Task: estimate the DFT-PBE result for face-centered cubic Pt.
Answer: density of states N(E) averaged over approximately E$_{F}$ ± 0.2 eV 1.877 states/eV per atom and average Fermi velocity 4.062 10⁵ m/s

Task: estimate the DFT (LDA) result for a sheet of NbWS$_{2}$Se$_{2}$.
Answer: density of states N(E) averaged over approximately E$_{F}$ ± 0.2 eV 0.543 states/eV per atom

Task: estimate the DFT (LDA) result for InPbSe$_{2}$ in P4/mmm.
Answer: density of states N(E) averaged over approximately E$_{F}$ ± 0.2 eV 0.324 states/eV per atom and average Fermi velocity 5.934 10⁵ m/s

Task: estimate the LDA (VWN) result for TaRuIrCo in Pmmm.
Answer: density of states N(E) averaged over approximately E$_{F}$ ± 0.2 eV 0.875 states/eV per atom and average Fermi velocity 3.915 10⁵ m/s

Task: estimate the DFT-PBEsol result for CsCl-type TiRh.
Answer: density of states N(E) averaged over approximately E$_{F}$ ± 0.2 eV 1.401 states/eV per atom and average Fermi velocity 3.509 10⁵ m/s

Task: estimate the DFT (r2SCAN) result for PdAu$_{2}$In$_{3}$ in P3m1 (on the lattice of NiAu2In3) (remark: doubtful).
Answer: density of states N(E) averaged over approximately E$_{F}$ ± 0.2 eV 0.271 states/eV per atom

In experiments on Fe (Im-3m), the shear modulus is 80 GPa (average value for common material), the Young's modulus is 200 GPa (bcc, 298 K) and the C11 is 226 GPa (α, 298 K).
Task: estimate the DFT-PBE result for bcc Fe in Im$\bar{3}$m.
Answer: density of states N(E) averaged over approximately E$_{F}$ ± 0.2 eV 0.965 states/eV per atom, average Fermi velocity 3.908 10⁵ m/s, spin polarization P close to the Fermi level 47.15 %, Voigt–Reuss–Hill shear modulus 84.10 GPa, Young's modulus (Voigt–Reuss–Hill average) 220.4 GPa and C11 277.4 GPa

Task: estimate the DFT-PBEsol result for WTiSi2 in R-3m.
Answer: density of states N(E) averaged over approximately E$_{F}$ ± 0.2 eV 0.575 states/eV per atom and average Fermi velocity 3.944 10⁵ m/s

Task: estimate the DFT (r2SCAN) result for L12 AuCu$_{3}$ (at 16 GPa).
Answer: density of states N(E) averaged over approximately E$_{F}$ ± 0.2 eV 0.226 states/eV per atom and average Fermi velocity 9.438 10⁵ m/s

Q: What does rSCAN give for simple cubic Bi in Pm-3m?
A: The density of states N(E) averaged over approximately E$_{F}$ ± 0.2 eV is 0.519 states/eV per atom and the average Fermi velocity is 17.70 10⁵ m/s.

Task: estimate the DFT-PBE result for Zr$_{4}$C$_{3}$ in R$\bar{3}$m.
Answer: density of states N(E) averaged over approximately E$_{F}$ ± 0.2 eV 0.427 states/eV per atom

Task: estimate the DFT-PBEsol result for HfSi in Cmmm.
Answer: density of states N(E) averaged over approximately E$_{F}$ ± 0.2 eV 0.425 states/eV per atom and average Fermi velocity 5.214 10⁵ m/s

Q: What does DFT-PBEsol give for PtNiSi in I$\bar{4}$m2 (on the lattice of PtPdSi)?
A: The density of states N(E) averaged over approximately E$_{F}$ ± 0.2 eV is 0.558 states/eV per atom, the average Fermi velocity is 5.416 10⁵ m/s and the maximum site-projected spin moment is 0.000 Bohr magnetons.

In experiments on NiSi (Pnma), the Young's modulus is 132 GPa (average for polycrystalline thin film).
Task: estimate the DFT (r2SCAN) result for NiSi in Pmmn.
Answer: density of states N(E) averaged over approximately E$_{F}$ ± 0.2 eV 0.258 states/eV per atom, average Fermi velocity 6.172 10⁵ m/s, Voigt–Reuss–Hill shear modulus 78.08 GPa, Young's modulus (Voigt–Reuss–Hill average) 205.2 GPa, polycrystalline Poisson's ratio ν (Hill average) 0.314 and longitudinal wave speed c$_{L}$ in a polycrystal 6.724 km/s

Task: estimate the RPBE result for TiO in P6$_{3}$/mmc.
Answer: density of states N(E) averaged over approximately E$_{F}$ ± 0.2 eV 0.173 states/eV per atom and average Fermi velocity 2.000 10⁵ m/s

Q: What does LAK give for HfTiB2 in Pmc21 (-3% biaxial strain in the (001) plane)?
A: The density of states N(E) averaged over approximately E$_{F}$ ± 0.2 eV is 0.396 states/eV per atom.

Task: estimate the DFT-PBE result for SrAl2SnO6 in P4/mmm.
Answer: density of states N(E) averaged over approximately E$_{F}$ ± 0.2 eV 0.278 states/eV per atom

Q: What does DFT-PBEsol give for Ni3Au3Sn2 in R-3m (+3% biaxial strain in the (10-10) plane)?
A: The density of states N(E) averaged over approximately E$_{F}$ ± 0.2 eV is 0.451 states/eV per atom, the E$_{strained}$ − E$_{unstrained}$ is 4.999 meV atom⁻¹ and the avg. in-plane stress (+ = tension) is 2.459 GPa.

Q: What does PW91 give for CuSn$_{4}$ in I4/mmm (on the lattice of CuIn4)?
A: The density of states N(E) averaged over approximately E$_{F}$ ± 0.2 eV is 0.518 states/eV per atom.

Q: What does DFT-PBE give for GaB4As5 in R3m?
A: The density of states N(E) averaged over approximately E$_{F}$ ± 0.2 eV is 0.046 states/eV per atom.

Task: estimate the TPSS result for W$_{3}$Mo$_{2}$ in Fmmm (-3.6% biaxial strain in the (100) plane).
Answer: density of states N(E) averaged over approximately E$_{F}$ ± 0.2 eV 0.524 states/eV per atom

Q: What does DFT-PBEsol give for Ag$_{3}$In$_{4}$Sn in Pm (+1% uniaxial strain along [001])?
A: The density of states N(E) averaged over approximately E$_{F}$ ± 0.2 eV is 0.368 states/eV per atom, the E$_{strained}$ − E$_{unstrained}$ is 0.224 meV atom⁻¹ and the uniaxial stress (tension positive) is 0.377 GPa.

Q: What does DFT-PBEsol give for Co2PtNi2 in R-3m?
A: The density of states N(E) averaged over approximately E$_{F}$ ± 0.2 eV is 1.227 states/eV per atom, the spin polarization P close to the Fermi level is -73.68 % and the maximum site-projected spin moment is 1.774 Bohr magnetons.

Task: estimate the WC result for Pt$_{4}$BC in I4/mmm.
Answer: density of states N(E) averaged over approximately E$_{F}$ ± 0.2 eV 0.315 states/eV per atom